Calculations on monoclinic LaSmTa₂O₈ (lanthanum samarium tantalum oxide) (P2) with r²SCAN (remark: with a line 92% as strong at 225 cm⁻¹) yield a strongest Raman line between 120 and 400 cm⁻¹ of 264 cm⁻¹.
With r2SCAN+rVV10, we obtain for monoclinic ReO₃F (P2/c) (remark: with a line 86% as strong at 185 cm⁻¹) a strongest Raman line between 120 and 400 cm⁻¹ of 239 cm⁻¹.
Calculations on orthorhombic SnSO₄ (Pnma) (window: 120 400) with r²SCAN yield a strongest Raman line between 120 and 400 cm⁻¹ of 260 cm⁻¹, a scattering efficiency of the strongest Raman line between 120 and 400 cm⁻¹ of 113.9 10⁻⁹ per cm and steradian, a scattering efficiency of all the Raman lines between 120 and 400 cm⁻¹, longitudinal ones aside of 201.7 10⁻⁹ per cm and steradian, a share of the strongest Raman line between 120 and 400 cm⁻¹ in the spectrum's area of 26 % and a highest vibration at Γ, without the longitudinal shift of 1247 cm⁻¹.